First-principles data

Gd2AsO2 (I4/mmm)
functional: MACE-MPA-0 (machine-learned potential)
modulus of rigidity (Hill average): 13.76 GPa
E_Hill: 39.17 GPa
elastic stiffness coefficient c11: 146.8 GPa
elastic stiffness coefficient c12: 69.12 GPa
elastic stiffness coefficient c13: 51.46 GPa
elastic stiffness coefficient c33: 132.9 GPa

LaSi2NbO8 (I-4m2), +2.4% (100) biaxial strain, out-of-plane dimension fixed
functional: DFT-PBEsol
calculated direct band gap: 2.193 eV

Ag2TaNbO6 (R-3)
functional: DFT-PBEsol
elastic Debye temperature θD: 424.8 K

L10 NiMn (P4/mmm)
functional: DFT (LDA)
net magnetization: 2.14 Bohr magnetons per atom